Q: What does hybrid DFT (HSE06) give for Pt2CuAl2 intermetallic (P3m1, #156) (at the lattice parameters of Ni2CuAl2)?
A: The electronic density of states near the Fermi level (within about 0.2 eV) is 0.332 states/eV per atom.

Task: estimate the AM05 result for rubidium potassium aluminum fluoride (RbKAlF5) (Pmmm, #47).
Answer: calculated bandgap energy 6.61 eV

Task: estimate the N12-SX result for strontium molybdenum fluoride (SrMoF6) (P312, #149).
Answer: maximum site-projected spin moment 1.719 μ_B

Q: What does rVV10 give for hafnium zirconium tin selenide (HfZrSnSe6) (P312, #149) (-1.5% biaxial strain in (0001), no Poisson relaxation) (remark: without LO-TO splitting)?
A: The highest Γ-point phonon frequency is 225 cm⁻¹.

Task: estimate the SevenNet-l3i5+D3(BJ) (machine-learned potential) result for In4GaP2Sb3 (R3m, #160) (ε_biax = -1% in the (0001) plane).
Answer: lowest Γ-point phonon frequency excluding acoustic modes (imaginary reported as negative) 18.50 cm⁻¹

Task: estimate the RS-DDH result for HgTeSeS (C2/m).
Answer: calculated bandgap energy 0.83 eV

Task: estimate the HISS result for lanthanum gold oxide (LaAuO2) (R-3m, #166) (at 8 GPa).
Answer: calculated smallest valence-to-conduction band gap at the same k-point 4.032 eV

Task: estimate the DFT-PBEsol result for osmium phosphide (OsP4) (C2221, #20).
Answer: isotropic aggregate VS 4.157 km s⁻¹ and Debye temperature (elastic) 550.7 K